Computed values

orthorhombic SiGe (space group Imm2), +2% biaxial strain in the (001) plane by SevenNet-0 (machine-learned potential) → average volume per atom 22.6 Å³ per atom